Relaxed structures from a DFT study of these cases:
- P on Si's site with added H near the interface of nitrided SiO2 on the polar faces of 4H-SiC
- P on Si's site near the interface of nitrided SiO2 on the polar faces of 4H-SiC

They can include metastable forms and reference structures, such as a clean host or a free molecule. Learned potentials proposed many of the starting structures, and made any amorphous part.

A periodic cell (C83H3N13O62PSi121, charge +1), relaxed in r2SCAN:
283
Lattice="11.0972 0 0 -0.4268 11.089 0 -0.4669 -0.38 26.8402" pbc="T T T"
C 7.985 0.701 0.547
C 2.026 2.059 0.715
C 3.285 7.288 0.696
C 0.207 7.947 0.689
C 10.128 2.939 0.799
C 6.341 6.513 0.757
N 5.005 1.377 0.928
C 1.215 5.058 0.868
N 8.375 8.786 0.893
N 5.406 9.566 0.87
N 2.449 10.249 0.946
N 10.543 10.97 0.903
N 7.095 3.607 0.98
N 4.193 4.284 0.978
N 9.25 5.822 1.014
Si 9.727 1.135 1.304
Si 5.027 7.852 1.275
Si 1.993 8.551 1.331
Si 10.046 9.288 1.295
Si 7.104 10.008 1.251
Si 1.576 0.324 1.355
Si 6.681 1.901 1.35
Si 3.757 2.588 1.357
Si 0.763 3.331 1.421
Si 8.778 4.134 1.431
Si 5.842 4.776 1.437
Si 2.945 5.515 1.424
Si 8.049 7.075 1.403
Si 4.139 10.757 1.357
Si -0.159 6.248 1.466
C 9.682 1.133 3.216
C 6.708 1.856 3.248
C 4.994 7.772 3.199
C 1.992 8.498 3.235
C 10.127 9.238 3.216
C 7.129 10.028 3.188
C 1.577 0.378 3.252
C 3.712 2.591 3.261
C 0.746 3.333 3.295
C 8.833 4.087 3.305
C 5.856 4.826 3.309
C 2.883 5.564 3.297
C -0.119 6.285 3.323
C 7.981 7.056 3.283
C 4.143 10.732 3.251
Si 8.837 10.485 3.843
Si 6.277 0.138 3.875
Si 3.288 0.868 3.882
Si 0.298 1.603 3.875
Si 8.406 2.352 3.888
Si 5.424 3.088 3.898
Si 2.454 3.83 3.904
Si 10.549 4.559 3.922
Si 7.558 5.327 3.921
Si 4.585 6.063 3.902
Si 1.591 6.787 3.906
Si 9.691 7.537 3.905
Si 6.7 8.296 3.857
Si 3.711 9.005 3.859
Si 0.722 9.74 3.872
C 6.276 0.136 5.782
C 3.291 0.872 5.785
C 0.298 1.606 5.776
C 8.409 2.349 5.787
C 5.425 3.091 5.801
C 2.448 3.837 5.796
C 10.555 4.564 5.815
C 7.559 5.321 5.808
C 4.582 6.063 5.795
C 1.589 6.793 5.801
C 9.692 7.536 5.798
C 6.697 8.281 5.771
C 3.713 9.003 5.774
C 0.73 9.744 5.785
C 8.836 10.478 5.756
Si 1.584 0.381 6.378
Si 9.684 1.107 6.387
Si 6.704 1.856 6.412
Si 3.717 2.597 6.391
Si 0.743 3.328 6.388
Si 8.834 4.081 6.405
Si 5.852 4.824 6.418
Si 2.879 5.569 6.409
Si -0.124 6.304 6.409
Si 7.98 7.049 6.416
Si 4.997 7.784 6.414
Si 2.011 8.516 6.418
Si 10.117 9.259 6.408
Si 7.129 9.996 6.402
Si 4.145 10.725 6.405
C 1.6 0.426 8.297
C 9.684 1.103 8.273
C 6.694 1.866 8.307
C 3.675 2.587 8.306
C 0.781 3.294 8.303
C 8.841 4.085 8.281
C 5.844 4.812 8.311
C 2.881 5.57 8.294
C -0.126 6.298 8.29
C 7.986 7.043 8.313
C 4.995 7.778 8.31
C 2.004 8.526 8.321
C 10.131 9.267 8.306
C 7.129 9.994 8.301
C 4.142 10.726 8.309
Si -0.131 -0.099 8.946
Si 7.977 0.626 8.938
Si 4.998 1.351 8.949
P 2.034 2.083 8.888
Si 10.085 2.823 8.878
Si 7.134 3.591 8.941
Si 1.181 5.107 8.903
Si 9.271 5.804 8.938
Si 6.273 6.547 8.948
Si 8.414 8.774 8.944
Si 5.426 9.492 8.949
Si 4.14 4.344 8.96
Si 3.293 7.291 8.96
Si 0.296 8.022 8.957
Si 2.447 10.238 8.965
C 2.036 2.083 10.688
C 10.083 2.837 10.721
C -0.111 -0.093 10.843
C 7.987 0.635 10.834
C 4.99 1.368 10.835
C 7.138 3.6 10.833
C 1.167 5.114 10.757
C 9.273 5.803 10.839
C 6.276 6.548 10.842
C 8.416 8.782 10.836
C 5.415 9.487 10.849
C 4.147 4.335 10.859
C 3.281 7.275 10.866
C 0.281 8.022 10.863
C 2.426 10.236 10.867
Si 0.716 3.354 11.153
Si 8.862 4.07 11.448
Si 7.991 7.051 11.446
Si 1.584 0.384 11.505
Si 9.705 1.146 11.451
Si 6.703 1.876 11.451
Si 3.719 2.611 11.462
Si 5.87 4.828 11.489
Si 2.847 5.548 11.504
Si -0.123 6.284 11.5
Si 4.989 7.755 11.503
Si 1.985 8.496 11.498
Si 10.116 9.28 11.487
Si 7.121 10 11.465
Si 4.145 10.726 11.475
C 0.75 3.317 12.872
C 9.727 1.172 13.343
C 6.685 1.885 13.315
C 8 7.06 13.308
C 7.112 10.01 13.349
C 3.686 2.609 13.361
C 8.906 4.05 13.363
C 5.907 4.834 13.398
C 2.828 5.505 13.435
C -0.123 6.253 13.448
C 4.971 7.725 13.422
C 1.971 8.488 13.376
C 10.114 9.315 13.391
C 4.14 10.713 13.358
C 1.596 0.421 13.483
Si 0.36 1.837 13.905
Si 8.407 2.36 13.939
Si 2.218 3.738 13.896
Si -0.367 4.382 13.902
Si 7.667 5.334 13.937
Si 3.686 8.985 13.941
Si 6.258 0.162 13.96
Si 3.338 0.888 14.01
Si 5.426 3.13 13.997
Si 9.678 7.585 13.97
Si 6.702 8.265 13.984
Si 8.805 10.554 13.959
Si 4.556 5.966 14.067
Si 1.57 6.736 14.098
Si 0.72 9.742 14.079
C 0.741 3.299 15.194
O 7.959 5.456 15.547
H 6.712 8.258 15.464
O 3.636 0.975 15.631
O 8.389 2.194 15.575
O 3.489 8.951 15.561
O 8.554 10.743 15.591
N 6.3 0.414 15.699
O 4.553 5.685 15.703
N 9.505 7.784 15.677
N 5.369 3.108 15.752
N 0.739 9.437 15.823
N 1.639 6.804 15.87
Si 7.922 0.757 16.212
Si 5.054 1.469 16.305
H 0.723 3.277 16.283
Si 2.138 8.447 16.31
Si 8.992 6.326 16.445
Si 5.013 4.501 16.745
O 10.367 5.451 16.697
Si -0.622 8.787 16.71
Si 0.617 6.262 17.19
O 6.132 5.175 17.714
O 0.034 7.693 17.727
O 7.913 0.872 17.787
O 3.916 3.935 17.837
O 8.229 6.777 17.764
O 2.597 8.43 17.833
O 9.759 9.701 17.833
O 4.903 1.523 17.917
Si 6.878 6.351 18.536
O 1.163 5.661 18.613
O 5.957 7.676 18.695
O 0.282 0.655 18.835
Si 3.994 2.596 18.766
O 2.513 1.994 18.975
Si 10.01 10.476 19.23
Si 7.618 0.385 19.294
O 6.025 10.341 19.331
Si 2.47 8.858 19.375
O 2.077 10.426 19.381
Si 1.722 0.744 19.581
O 9.001 -0.244 19.8
Si 5.537 8.836 19.751
O 7.438 5.807 19.941
Si 0.684 6.376 20.035
O 3.948 8.774 20.008
O 10.144 6.214 20.12
O 1.43 7.838 20.098
O 7.409 1.735 20.151
O 4.63 2.815 20.225
O -0.376 9.807 20.564
Si 8.807 5.519 20.76
O 8.928 3.892 20.875
O 6.233 8.443 21.148
O 1.416 0.864 21.182
Si 7.919 2.711 21.354
O 1.196 5.65 21.395
Si 5.128 2.619 21.748
Si 0.208 10.669 21.835
O 6.548 3.385 21.918
O 5.431 1.073 22.155
O 8.573 6.142 22.223
O 7.588 10.428 22.166
O 8.652 1.836 22.509
Si 6.602 9.204 22.509
O 10.523 0.037 22.78
O 3.982 3.122 22.756
O 1.261 9.898 22.8
Si 8.969 0.325 23.005
Si 1.296 5.78 22.999
O 5.301 9.806 23.251
O 2.354 6.917 23.446
Si 5.273 0.235 23.531
Si 7.726 6.612 23.495
O 7.332 8.165 23.464
O 1.826 4.371 23.558
O 6.393 5.706 23.668
O -0.096 6.131 23.734
O 3.713 0.225 23.873
Si 3.183 3.662 24.041
Si 2.033 10.353 24.158
O 8.622 0.011 24.576
O 4.59 7.317 24.719
O 6.134 0.865 24.778
O 4.196 4.679 24.789
Si 5.296 5.858 24.833
O 8.632 6.53 24.814
Si 2.991 7.522 24.793
O 2.569 9.056 24.938
O 1.502 0.126 25.13
O 2.649 2.533 25.074
Si 10.124 6.051 25.09
O -0.058 2.155 25.209
O 8.262 2.37 25.354
Si 7.596 0.866 25.506
O 9.984 4.469 25.467
Si 1.421 1.65 25.673
Si 9.731 2.911 25.815
O 2.516 6.701 26.123
O -0.292 7.143 26.123
O 6.135 5.849 26.212
H 0.791 4.686 26.617

A periodic cell (C83H3N13O62PSi121, charge +2, net moment 1 μB), relaxed in r2SCAN:
283
Lattice="11.0972 0 0 -0.4268 11.089 0 -0.4669 -0.38 26.8402" pbc="T T T"
C 7.983 0.704 0.542
C 2.024 2.06 0.711
C 6.332 6.511 0.747
C 3.276 7.275 0.67
C 0.215 7.935 0.67
C 10.126 2.941 0.792
N 5.004 1.378 0.925
C 1.211 5.053 0.862
N 8.379 8.787 0.893
N 5.405 9.571 0.866
N 2.451 10.255 0.943
N 10.542 10.971 0.9
N 7.092 3.608 0.975
N 4.189 4.281 0.975
N 9.245 5.825 1.011
Si 7.105 10.016 1.243
Si 1.575 0.332 1.35
Si 9.722 1.14 1.296
Si 6.68 1.902 1.344
Si 5.029 7.867 1.275
Si 1.995 8.571 1.331
Si 10.047 9.297 1.29
Si 3.753 2.585 1.352
Si 0.759 3.327 1.417
Si 8.774 4.132 1.425
Si 5.837 4.771 1.434
Si 2.939 5.502 1.422
Si 8.05 7.079 1.403
Si 4.141 10.765 1.354
Si -0.161 6.239 1.462
C 1.578 0.378 3.248
C 9.683 1.132 3.209
C 6.708 1.856 3.243
C 4.989 7.771 3.19
C 1.995 8.495 3.224
C 10.13 9.235 3.21
C 7.128 10.027 3.182
C 4.143 10.733 3.248
C 3.711 2.59 3.257
C 0.744 3.332 3.29
C 8.831 4.086 3.3
C 5.853 4.825 3.304
C 2.88 5.563 3.292
C -0.121 6.284 3.318
C 7.976 7.055 3.28
Si 8.834 10.489 3.838
Si 6.276 0.142 3.873
Si 3.287 0.87 3.882
Si 0.296 1.605 3.873
Si 8.404 2.353 3.885
Si 5.421 3.087 3.896
Si 2.451 3.827 3.902
Si 10.546 4.556 3.92
Si 7.555 5.325 3.919
Si 4.581 6.061 3.9
Si 1.589 6.784 3.903
Si 9.69 7.535 3.903
Si 6.699 8.3 3.856
Si 3.712 9.011 3.862
Si 0.721 9.746 3.871
C 8.836 10.476 5.75
C 6.276 0.135 5.779
C 3.291 0.871 5.783
C 0.297 1.604 5.773
C 8.409 2.348 5.782
C 5.424 3.089 5.798
C 2.447 3.835 5.793
C 10.553 4.562 5.811
C 7.557 5.319 5.804
C 4.58 6.062 5.79
C 1.588 6.792 5.797
C 9.689 7.534 5.793
C 6.694 8.28 5.767
C 3.711 9.003 5.77
C 0.73 9.741 5.781
Si 1.584 0.38 6.379
Si 9.684 1.106 6.386
Si 6.704 1.855 6.412
Si 3.717 2.596 6.391
Si 0.743 3.326 6.387
Si 8.834 4.079 6.404
Si 5.851 4.821 6.418
Si 2.878 5.566 6.408
Si -0.125 6.3 6.408
Si 7.979 7.045 6.415
Si 4.996 7.781 6.414
Si 2.011 8.513 6.419
Si 10.117 9.256 6.407
Si 7.128 9.994 6.401
Si 4.145 10.724 6.406
C 1.598 0.424 8.295
C 9.683 1.101 8.27
C 6.692 1.865 8.305
C 3.674 2.586 8.304
C 0.779 3.293 8.301
C 8.838 4.083 8.279
C 5.842 4.811 8.308
C 2.879 5.569 8.291
C -0.128 6.297 8.287
C 7.983 7.042 8.31
C 4.993 7.777 8.307
C 2.003 8.525 8.319
C 10.13 9.266 8.303
C 7.128 9.993 8.298
C 4.141 10.725 8.307
Si -0.132 -0.1 8.947
Si 7.977 0.625 8.938
Si 4.998 1.35 8.95
P 2.033 2.081 8.888
Si 10.085 2.822 8.878
Si 7.133 3.59 8.941
Si 1.18 5.105 8.903
Si 9.27 5.802 8.939
Si 6.272 6.544 8.949
Si 8.414 8.772 8.944
Si 4.139 4.343 8.961
Si 3.292 7.288 8.962
Si 0.295 8.02 8.958
Si 5.425 9.49 8.95
Si 2.446 10.235 8.967
C 2.034 2.083 10.688
C 10.08 2.837 10.719
C -0.113 -0.093 10.842
C 7.985 0.635 10.833
C 4.989 1.367 10.834
C 7.136 3.599 10.832
C 1.165 5.115 10.755
C 9.272 5.803 10.837
C 6.274 6.547 10.841
C 8.414 8.782 10.835
C 5.413 9.486 10.848
C 4.145 4.335 10.858
C 3.279 7.274 10.865
C 0.279 8.021 10.862
C 2.424 10.235 10.866
Si 0.713 3.354 11.155
Si 7.988 7.051 11.449
Si 1.582 0.384 11.509
Si 9.702 1.146 11.454
Si 6.7 1.877 11.454
Si 3.716 2.611 11.465
Si 8.859 4.07 11.451
Si 5.867 4.828 11.492
Si 2.843 5.548 11.508
Si -0.125 6.284 11.504
Si 4.986 7.754 11.507
Si 1.982 8.496 11.5
Si 10.114 9.28 11.49
Si 7.118 10.001 11.468
Si 4.142 10.727 11.477
C 0.749 3.315 12.873
C 9.726 1.171 13.343
C 6.684 1.885 13.316
C 7.999 7.059 13.308
C 7.11 10.01 13.35
C 3.685 2.609 13.362
C 8.905 4.049 13.362
C 5.906 4.833 13.398
C 2.827 5.504 13.436
C -0.124 6.251 13.448
C 4.97 7.724 13.422
C 1.97 8.487 13.376
C 10.113 9.314 13.391
C 4.139 10.713 13.358
C 1.595 0.42 13.482
Si 0.358 1.837 13.908
Si 8.405 2.36 13.944
Si 2.215 3.737 13.901
Si -0.369 4.381 13.908
Si 7.665 5.334 13.94
Si 3.683 8.986 13.945
Si 6.256 0.163 13.966
Si 3.336 0.888 14.015
Si 5.423 3.131 14.004
Si 9.675 7.585 13.975
Si 6.699 8.265 13.989
Si 8.802 10.554 13.964
Si 4.553 5.966 14.074
Si 1.568 6.738 14.103
Si 0.717 9.742 14.084
C 0.739 3.297 15.197
O 7.959 5.454 15.548
H 6.709 8.259 15.468
O 3.635 0.975 15.633
O 8.388 2.192 15.578
O 3.486 8.954 15.562
O 8.551 10.743 15.592
N 6.298 0.415 15.701
O 4.553 5.684 15.706
N 9.501 7.783 15.678
N 5.367 3.109 15.755
N 0.735 9.436 15.823
N 1.641 6.807 15.871
Si 7.921 0.757 16.219
Si 5.052 1.469 16.312
H 0.719 3.275 16.285
Si 2.136 8.451 16.316
Si 8.994 6.322 16.448
O 10.372 5.45 16.689
Si -0.626 8.786 16.715
Si 5.014 4.502 16.753
Si 0.618 6.261 17.191
O 6.135 5.175 17.717
O 0.034 7.691 17.726
O 7.91 0.871 17.793
O 3.914 3.936 17.838
O 8.235 6.769 17.769
O 2.593 8.442 17.837
O 9.752 9.698 17.835
O 4.901 1.524 17.922
Si 6.883 6.349 18.542
O 1.167 5.659 18.61
O 5.967 7.677 18.698
O 0.294 0.644 18.829
Si 3.995 2.599 18.773
O 2.516 1.997 18.987
Si 10.014 10.474 19.23
Si 7.623 0.387 19.303
O 6.032 10.34 19.344
Si 2.476 8.86 19.383
O 2.091 10.429 19.405
Si 1.726 0.744 19.589
O 9.01 -0.234 19.807
Si 5.543 8.833 19.756
O 7.443 5.806 19.949
Si 0.691 6.374 20.033
O 3.955 8.765 20.01
O 10.151 6.214 20.124
O 1.436 7.835 20.102
O 7.413 1.739 20.158
O 4.638 2.826 20.227
O -0.374 9.8 20.562
Si 8.814 5.522 20.764
O 8.936 3.897 20.889
O 1.405 0.865 21.187
O 6.236 8.436 21.155
Si 7.927 2.712 21.36
O 1.207 5.641 21.39
Si 5.134 2.621 21.748
Si 0.207 10.663 21.833
O 6.555 3.382 21.93
O 5.424 1.071 22.152
O 8.584 6.155 22.228
O 7.579 10.433 22.169
O 8.664 1.836 22.514
Si 6.597 9.206 22.511
O 10.524 0.017 22.787
O 3.99 3.127 22.76
O 1.265 9.895 22.799
Si 8.972 0.322 23.003
Si 1.308 5.777 22.989
O 5.294 9.803 23.254
O 2.368 6.916 23.438
Si 5.27 0.235 23.527
Si 7.735 6.626 23.495
O 7.329 8.174 23.476
O 1.834 4.375 23.57
O 6.407 5.711 23.675
O -0.079 6.14 23.732
O 3.713 0.224 23.885
Si 3.191 3.661 24.042
Si 2.03 10.355 24.155
O 8.627 0.013 24.578
O 4.592 7.317 24.739
O 6.132 0.867 24.774
O 4.202 4.681 24.798
Si 5.303 5.857 24.828
O 8.646 6.55 24.817
Si 2.997 7.532 24.776
O 2.558 9.055 24.946
O 1.498 0.125 25.131
O 2.655 2.534 25.079
Si 10.132 6.05 25.075
O -0.055 2.163 25.205
O 8.26 2.377 25.351
Si 7.594 0.871 25.494
O 9.986 4.476 25.467
Si 1.423 1.651 25.665
Si 9.73 2.913 25.805
O 2.519 6.698 26.122
O -0.273 7.155 26.118
O 6.14 5.858 26.216
H 0.788 4.676 26.612

A periodic cell (C83H3N13O62PSi121, net moment 1 μB), relaxed in r2SCAN:
283
Lattice="11.0972 0 0 -0.4268 11.089 0 -0.4669 -0.38 26.8402" pbc="T T T"
C 7.985 0.7 0.544
C 2.025 2.058 0.713
C 3.287 7.288 0.696
C 0.208 7.947 0.691
C 10.129 2.939 0.797
C 6.341 6.514 0.758
N 5.005 1.378 0.924
C 1.215 5.056 0.864
N 8.375 8.786 0.89
N 5.404 9.564 0.863
N 2.449 10.248 0.942
N 10.542 10.969 0.9
N 7.094 3.606 0.975
N 4.193 4.284 0.975
N 9.251 5.822 1.011
Si 9.725 1.137 1.306
Si 5.027 7.853 1.278
Si 1.994 8.549 1.335
Si 10.046 9.287 1.297
Si 7.101 10.009 1.252
Si 1.575 0.323 1.358
Si 6.683 1.899 1.355
Si 3.757 2.588 1.359
Si 0.762 3.331 1.421
Si 8.778 4.131 1.435
Si 5.843 4.776 1.437
Si 2.943 5.515 1.425
Si 8.049 7.076 1.406
Si 4.141 10.756 1.361
Si -0.157 6.246 1.47
C 1.578 0.378 3.249
C 9.681 1.131 3.214
C 6.708 1.856 3.248
C 4.995 7.771 3.198
C 1.993 8.497 3.235
C 10.127 9.236 3.213
C 7.129 10.028 3.185
C 3.712 2.59 3.258
C 0.746 3.331 3.292
C 8.833 4.085 3.306
C 5.857 4.826 3.305
C 2.882 5.564 3.295
C -0.118 6.284 3.324
C 7.98 7.055 3.281
C 4.144 10.731 3.251
Si 8.839 10.483 3.845
Si 6.278 0.138 3.874
Si 3.289 0.866 3.883
Si 0.298 1.6 3.877
Si 8.407 2.35 3.886
Si 5.425 3.087 3.899
Si 2.455 3.828 3.905
Si 10.549 4.558 3.923
Si 7.559 5.326 3.922
Si 4.586 6.061 3.903
Si 1.592 6.786 3.905
Si 9.691 7.536 3.906
Si 6.702 8.295 3.858
Si 3.712 9.004 3.86
Si 0.723 9.74 3.874
C 6.281 0.131 5.781
C 3.295 0.868 5.784
C 0.303 1.602 5.776
C 8.415 2.343 5.786
C 5.429 3.087 5.799
C 2.452 3.832 5.796
C 10.559 4.558 5.815
C 7.562 5.317 5.807
C 4.585 6.058 5.794
C 1.593 6.788 5.801
C 9.695 7.532 5.797
C 6.7 8.276 5.77
C 3.717 8.998 5.773
C 0.733 9.739 5.783
C 8.841 10.474 5.755
Si 1.587 0.377 6.381
Si 9.69 1.102 6.389
Si 6.707 1.853 6.413
Si 3.721 2.592 6.394
Si 0.747 3.322 6.388
Si 8.836 4.077 6.406
Si 5.854 4.819 6.42
Si 2.883 5.563 6.41
Si -0.122 6.301 6.41
Si 7.983 7.045 6.417
Si 5.002 7.779 6.413
Si 2.013 8.513 6.418
Si 10.121 9.256 6.41
Si 7.134 9.99 6.401
Si 4.147 10.723 6.407
C 1.601 0.425 8.3
C 9.685 1.102 8.275
C 6.694 1.864 8.306
C 3.676 2.585 8.309
C 0.779 3.295 8.305
C 8.839 4.083 8.282
C 5.844 4.81 8.314
C 2.881 5.569 8.296
C -0.126 6.298 8.29
C 7.985 7.042 8.315
C 4.996 7.777 8.31
C 2.004 8.525 8.32
C 10.132 9.267 8.31
C 7.129 9.993 8.3
C 4.144 10.724 8.309
Si -0.129 -0.097 8.945
Si 7.975 0.626 8.938
Si 5 1.349 8.945
P 2.034 2.083 8.889
Si 10.085 2.824 8.88
Si 7.134 3.589 8.937
Si 1.179 5.107 8.905
Si 9.272 5.803 8.935
Si 6.272 6.546 8.946
Si 8.415 8.774 8.942
Si 5.425 9.493 8.95
Si 4.138 4.342 8.959
Si 3.291 7.294 8.961
Si 0.298 8.021 8.953
Si 2.449 10.235 8.961
C 2.032 2.089 10.69
C 10.082 2.841 10.725
C -0.113 -0.089 10.846
C 7.984 0.637 10.835
C 4.988 1.371 10.834
C 7.135 3.602 10.833
C 1.165 5.116 10.762
C 9.271 5.806 10.839
C 6.273 6.551 10.844
C 8.413 8.785 10.838
C 4.144 4.338 10.861
C 3.279 7.279 10.866
C 0.279 8.025 10.863
C 5.413 9.49 10.851
C 2.423 10.238 10.866
Si 0.715 3.356 11.158
Si 6.701 1.877 11.448
Si 8.86 4.071 11.447
Si 7.989 7.053 11.444
Si 1.585 0.388 11.505
Si 9.702 1.15 11.45
Si 3.715 2.611 11.461
Si 5.868 4.829 11.486
Si 2.843 5.552 11.505
Si -0.123 6.287 11.498
Si 4.985 7.758 11.502
Si 1.984 8.498 11.495
Si 10.116 9.282 11.484
Si 7.117 10.003 11.464
Si 4.141 10.729 11.473
C 0.749 3.314 12.88
C 9.726 1.171 13.346
C 6.683 1.885 13.316
C 8 7.06 13.31
C 3.684 2.609 13.364
C 8.904 4.051 13.364
C 5.906 4.834 13.4
C 2.828 5.504 13.438
C -0.125 6.253 13.45
C 4.97 7.724 13.425
C 1.969 8.488 13.379
C 10.113 9.315 13.394
C 7.112 10.01 13.352
C 4.139 10.713 13.36
C 1.596 0.42 13.486
Si 0.358 1.832 13.914
Si 8.406 2.36 13.934
Si 2.219 3.738 13.904
Si -0.369 4.381 13.902
Si 7.665 5.333 13.934
Si 3.686 8.985 13.938
Si 6.256 0.161 13.956
Si 3.336 0.888 14.006
Si 5.423 3.13 13.993
Si 9.678 7.584 13.966
Si 6.701 8.264 13.983
Si 8.804 10.554 13.959
Si 4.555 5.967 14.066
Si 1.569 6.735 14.093
Si 0.719 9.745 14.077
C 0.738 3.299 15.2
O 7.956 5.454 15.55
H 6.713 8.257 15.464
O 3.633 0.974 15.633
O 8.385 2.195 15.575
O 3.49 8.949 15.562
O 8.551 10.742 15.594
N 6.298 0.413 15.7
O 4.556 5.689 15.708
N 9.508 7.78 15.678
N 5.368 3.107 15.754
N 0.738 9.437 15.826
N 1.636 6.804 15.873
Si 7.92 0.758 16.206
Si 5.052 1.468 16.3
H 0.718 3.279 16.289
Si 2.136 8.447 16.305
Si 8.991 6.324 16.442
Si 5.012 4.5 16.741
O 10.364 5.45 16.71
Si -0.621 8.784 16.708
Si 0.616 6.264 17.189
O 6.129 5.171 17.72
O 0.033 7.694 17.733
O 7.912 0.874 17.785
O 3.916 3.937 17.838
O 8.229 6.775 17.764
O 2.593 8.437 17.833
O 9.756 9.696 17.835
O 4.901 1.521 17.916
Si 6.878 6.35 18.532
O 1.165 5.663 18.615
O 5.959 7.676 18.695
O 0.288 0.651 18.826
Si 3.996 2.596 18.762
O 2.514 1.998 18.978
Si 10.012 10.476 19.224
Si 7.621 0.389 19.29
O 6.031 10.341 19.334
Si 2.472 8.861 19.373
O 2.084 10.431 19.392
Si 1.723 0.746 19.58
O 9.007 -0.233 19.8
Si 5.54 8.836 19.75
O 7.437 5.81 19.942
Si 0.684 6.38 20.034
O 3.951 8.774 20.005
O 7.409 1.74 20.147
O 10.142 6.219 20.119
O 1.433 7.841 20.101
O 4.631 2.815 20.223
O -0.376 9.81 20.561
Si 8.806 5.524 20.759
O 8.929 3.896 20.874
O 6.234 8.442 21.149
O 1.407 0.871 21.178
Si 7.919 2.712 21.352
O 1.192 5.654 21.395
Si 5.128 2.619 21.747
Si 0.206 10.673 21.833
O 6.548 3.388 21.915
O 5.437 1.075 22.152
O 8.572 6.147 22.222
O 7.588 10.428 22.16
O 8.654 1.836 22.503
Si 6.603 9.205 22.509
O 10.52 0.034 22.778
O 3.981 3.121 22.752
O 1.264 9.905 22.793
Si 8.966 0.325 23.006
Si 1.292 5.784 23
O 5.302 9.808 23.247
O 2.346 6.924 23.443
Si 5.277 0.239 23.531
Si 7.728 6.613 23.498
O 7.336 8.167 23.462
O 1.829 4.374 23.55
O 6.395 5.707 23.665
O -0.101 6.129 23.733
O 3.715 0.231 23.863
Si 3.182 3.662 24.04
Si 2.036 10.359 24.154
O 8.617 0.007 24.571
O 4.589 7.317 24.694
O 6.138 0.867 24.773
O 4.199 4.68 24.78
Si 5.296 5.862 24.83
O 8.634 6.533 24.813
Si 2.992 7.525 24.79
O 2.576 9.062 24.927
O 1.502 0.13 25.119
O 2.645 2.533 25.066
Si 10.125 6.049 25.097
O -0.058 2.154 25.202
O 8.267 2.366 25.345
Si 7.598 0.864 25.514
O 9.981 4.466 25.457
Si 1.42 1.651 25.678
Si 9.732 2.909 25.819
O 2.522 6.704 26.117
O -0.288 7.143 26.12
O 6.132 5.861 26.207
H 0.792 4.686 26.614
